Computed values

| crystal | space group | system | observed | functional | remark | result |
|---|---|---|---|---|---|---|
| NiAs-type AuSn | - | +1% uniaxial strain parallel to [11-20] | unstrained AuSn (NiAs type, P63/mmc): a = 4.31, c = 5.5 Å (composition may deviate from nominal); unstrained AuSn (P63/mmc): density 11.833 g/cm³ (287.8 K, specific gravity of alloy at this composition) | r²SCAN | doubtful: the k-mesh, or the interpolation on it, may be too coarse | lattice constant c 5.594 Å; density 11.38 g/cm³; shortest distance from Au to its first shell of neighbours 2.797 Å; longest distance from Au to its first shell of neighbours 2.881 Å; mean transverse strain -0.453 % |
| La$_{4}$N$_{2}$S$_{3}$ | No. 15 | -1.5% uniaxial strain parallel to [010] | - | r²SCAN | - | lowest optical phonon at the zone centre (negative if imaginary) 66.72 cm⁻¹; mean electronic relative permittivity 6.327; long-wavelength refractive index (mean over directions) 2.515 |